Simulation summary

Task: estimate the PET-OMAD-S (machine-learned potential) result for the CuIr2Nb(100) surface (I4/mmm) (7.9 Å film).
Answer: surface energy γ 2.8 J/m^2